{"compound": "slab model of the cubic ZrO2 (111) surface (Fm-3m, free-standing, 5 cation layers)", "system": "at -1.5% biaxial strain, bare, held to its symmetry", "method": "one-shot HSE06 on r²SCAN+rVV10 orbitals and geometries", "remark": "not checked against measurements; keeps its phase only while its symmetry is held; the k-mesh can miss a band edge", "energy from the valence band maximum to the vacuum level (average of both surfaces) [eV]": 8.08, "electron affinity χ (two-surface average) [eV]": 2.78, "theoretical electronic band gap (counting any surface states) [eV]": 5.29}
{"compound": "freestanding HfO2 membrane with (001) faces and 6 cation layers, derived from the polar oIII polymorph (Pca2_1)", "system": "polar axis c, with 2 HF taken up on each face per 26 Å² cell, faces named by its polarization as cut", "method": "one-shot HSE06 on r²SCAN+rVV10 orbitals and geometries", "remark": "not checked against measurements; the film left that phase as it relaxed, and what it became depends on the search; sensitive to the arrangement of H; the k-mesh can miss a band edge", "IE (positive polar face) [eV]": 7.51, "ionisation energy at the polarisation's negative face [eV]": 7.16, "depth of the conduction band minimum below the vacuum level of the positive polar face [eV]": 1.57, "Eea (negatively polarised face) [eV]": 1.22, "theoretical electronic band gap (counting any surface states) [eV]": 5.94}
{"compound": "T-phase (P42/nmc) Hf0.5Zr0.5O2 (110) film with 6 layers of metal ions and vacuum on both sides", "system": "indexed on a 3.6 × 3.6 × 5.2 Å cell, Hf and Zr in alternate planes, with 1 HF taken up on each face per 26 Å² cell", "method": "one-shot HSE06 on r²SCAN+rVV10 orbitals and geometries", "remark": "not checked against measurements; it may have no barrier to the lower form; sensitive to the arrangement of H; only metastable; the k-mesh can miss a band edge", "energy from the valence band maximum to the vacuum level (average of both surfaces) [eV]": 8.52, "electron affinity χ (two-surface average) [eV]": 2.96, "theoretical electronic band gap (counting any surface states) [eV]": 5.56}